Calculated properties

PBEsol gives Mn substituting for Ti in TiS2 [I41/amd] (1 in 8) a substitutional energy of 2.48 eV. SevenNet-0 (machine-learned potential) gives molybdenum incorporated on the vanadium sublattice (Mo_V) (15-fold site) in Cr7 V6 [R-3m] (site fraction 1/24) a substitutional energy of -0.25 eV. SCAN+rVV10 gives molybdenum incorporated on the titanium sublattice (Mo_Ti) in Hf1 N4 Ti2 Zr1 [P4/mmm] (site fraction 1/8) (remark: doubtful: it includes the strain energy of another functional's geometry) a substitutional energy of 3.19 eV. r2SCAN+SOC gives aluminum incorporated on the indium sublattice (Al_In) (site 1 of 2) in In3 Sc12 Ti1 [P4/mmm] (site fraction 1/6) a substitutional energy of 0.27 eV. r²SCAN predicts that gallium incorporated on the boron sublattice (Ga_B) in B1 C1 Na1 [P-6m2] (site fraction 1/12) (remark: doubtful) has a substitutional energy of 2.66 eV. r2SCAN+SOC gives Na substituting for Au in Au [Fm-3m] (1 in 27) a substitutional energy of -0.84 eV. SevenNet-0 (machine-learned potential) gives phosphorus incorporated on the oxygen sublattice (P_O) (next to 3 Hf and 3 Zr) in Hf3 O4 Zr9 [R32] (site fraction 1/8) a substitutional energy of 3.14 eV. vdW-DF3-opt2 predicts that tellurium incorporated on the selenium sublattice (Te_Se) (next to 3 Cd and 1 Hg) in Cd2 Hg2 S1 Se3 [R3m] (site fraction 1/12) (remark: doubtful: it includes the strain energy of another functional's geometry) has a substitutional energy of 0.43 eV. SCAN+rVV10 predicts that sulfur incorporated on the antimony sublattice (S_Sb) (site 5 of 6) in Ga1 In1 Sb2 [Pm] (site fraction 1/12) (remark: doubtful: it includes the strain energy of another functional's geometry) has a substitutional energy of -0.59 eV. PET-MAD-S 1.6 (machine-learned potential) gives antimony incorporated on the bismuth sublattice (Sb_Bi) in Bi3 Y4 [I-43d] (site fraction 1/12) a substitutional energy of -0.56 eV. PET-OMat-S+D3(BJ) (machine-learned potential) gives Sn substituting for Ge in Ca2GeS4 [Ama2] (1 in 4) a substitutional energy of 0.23 eV. PET-OMat-S (machine-learned potential) gives rhodium incorporated on the germanium sublattice (Rh_Ge) (site 2 of 2) in B35 iron germanide (site fraction 1/18) a substitutional energy of 0.72 eV. PBEsol predicts that cadmium incorporated on the titanium sublattice (Cd_Ti) in tetragonal strontium titanate (site fraction 1/8) (remark: doubtful: the cell isn't fully relaxed) has a substitutional energy of 10.23 eV. HSE06 gives oxygen incorporated on the nitrogen sublattice (O_N) (next to 1 Hf and 5 Zr) in Hf1 N2 Zr3 [Amm2] (site fraction 1/8) a substitutional energy of -1.53 eV. r²SCAN predicts that cobalt incorporated on the manganese sublattice (Co_Mn) in L10 manganese aluminum (site fraction 1/16) (remark: doubtful: the cells may be in different spin or electronic states, so their differences needn't come from the stated change) has a substitutional energy of 0.08 eV. HSE06 predicts that sulfur incorporated on the oxygen sublattice (S_O) in Ba1 Bi2 O6 [P-31m] (site fraction 1/18) (remark: doubtful: it includes the strain energy of another functional's geometry) has a substitutional energy of 1.78 eV. vdW-DF-cx predicts that tungsten incorporated on the molybdenum sublattice (W_Mo) (site 2 of 3) in Mo6 Nb1 V1 [P4/mmm] (site fraction 1/24) (remark: doubtful: it includes the strain energy of another functional's geometry) has a substitutional energy of -0.07 eV. r2SCAN+SOC predicts that indium incorporated on the zinc sublattice (In_Zn) (next to 9 Ni and 3 Zn) in Ni3 Zn4 [P63/m] (site fraction 1/16) (remark: doubtful: it includes the strain energy of another functional's geometry) has a substitutional energy of 0.31 eV. r2SCAN+D4 predicts that Cd substituting for Zn in ZnSb2 [P43212] (1 in 8) (remark: doubtful: it includes the strain energy of another functional's geometry) has a substitutional energy of 0.15 eV. r2SCAN+D4 predicts that carbon incorporated on the nitrogen sublattice (C_N) in Al1 Ga3 N3 P1 [R3m] (site fraction 1/12) has a substitutional energy of 3.06 eV. PET-MAD-S 1.6 (machine-learned potential) gives silver incorporated on the magnesium sublattice (Ag_Mg) in Al1 B4 Mg1 [P6/mmm] (site fraction 1/4) a substitutional energy of 2.29 eV. revTPSS gives germanium incorporated on the lead sublattice (Ge_Pb) (next to 6 S) in Mg1 Pb3 S2 Se2 [R3m] (site fraction 1/12) (remark: doubtful: it includes the strain energy of another functional's geometry) a substitutional energy of 0.89 eV. r²SCAN predicts that Mg substituting for Zn (site 1 of 3) in CaZn11 [I41/amd] (1 in 22) has a substitutional energy of -0.29 eV. PBEsol predicts that tin incorporated on the niobium sublattice (Sn_Nb) in beta-diniobium carbide [P-31m] (site fraction 1/18) has a substitutional energy of 3.03 eV.